DFT results

Compound	Space group	System	Theory	Remark	Result
Al6AgCa	P4/mmm	-	WC	-	density of states N(E) averaged over approximately EF ± 0.4 eV 0.270 states/eV per atom
YFeIrSi2	I-4m2	Al substituting for Fe, 1 in 5	r2SCAN+rVV10	-	density of states N(E) averaged over approximately EF ± 0.4 eV 0.443 states/eV per atom
C14 Co2Ta	-	Mo replacing Ta (MoTa), 1 of 12 replaced	r2SCAN+rVV10	-	density of states N(E) averaged over approximately EF ± 0.4 eV 1.187 states/eV per atom; spin polarization ratio near the Fermi energy -17.34 %; net spin magnetic moment per cell 38.31 Bohr magnetons; maximum local spin moment 1.693 Bohr magnetons
Al6CuTi	Cmmm	neutral C interstitial (C_i), 32-atom supercell	LDA	-	density of states N(E) averaged over approximately EF ± 0.4 eV 0.423 states/eV per atom
Cu3TiS4	I-42m	neutral Ti vacancy (VTi), 32-atom supercell	HSE06	-	density of states N(E) averaged over approximately EF ± 0.4 eV 0.546 states/eV per atom
GaIn5Te4Se2	P3m1	neutral Te vacancy (VTe) (site 4 of 4), 36-atom supercell	HISS	-	density of states N(E) averaged over approximately EF ± 0.4 eV 0.275 states/eV per atom
rock-salt TiN	Fm-3m	Pd substituting for Ti, 12.5% Pd	HSE06	-	density of states N(E) averaged over approximately EF ± 0.4 eV 0.335 states/eV per atom
AlNi2	Pnma	-	mBEEF	-	density of states N(E) averaged over approximately EF ± 0.4 eV 0.587 states/eV per atom
Al2Zn3Ag2	C2/m	-	HSE06	-	density of states N(E) averaged over approximately EF ± 0.4 eV 0.276 states/eV per atom
InSc2MgN	P4/mmm	O replacing N (ON), 1 of 8 replaced	HSEsol	-	density of states N(E) averaged over approximately EF ± 0.4 eV 0.167 states/eV per atom
AlAu5Pd6	Immm	neutral Pd vacancy (VPd) (next to 1 Al, 7 Au and 5 Pd), 24-atom supercell	PBEsol	doubtful: it relaxed to a cell whose proportions differ from the given one's by over 8%	density of states N(E) averaged over approximately EF ± 0.4 eV 0.468 states/eV per atom
orthorhombic Cu2GeSe3	Imm2	Te substituting for Se (next to 2 Cu and 2 Ge), 1 in 15	PBEsol	doubtful: it relaxed to a cell whose proportions differ from the given one's by over 8%	density of states N(E) averaged over approximately EF ± 0.4 eV 0.190 states/eV per atom
Co4AgSe8	F-43m	-	LDA	-	density of states N(E) averaged over approximately EF ± 0.4 eV 0.653 states/eV per atom
SnRh2Y	I4/mmm	In replacing Sn (InSn), 1 of 8 replaced	r2SCAN+SOC	-	density of states N(E) averaged over approximately EF ± 0.4 eV 0.402 states/eV per atom
AlCu3	P6_3/mmc	-	r²SCAN	-	density of states N(E) averaged over approximately EF ± 0.4 eV 0.292 states/eV per atom
ZnNiPtHf	I-4m2	neutral Hf-on-Pt antisite (HfPt), 32-atom supercell	HSE06	-	density of states N(E) averaged over approximately EF ± 0.4 eV 0.383 states/eV per atom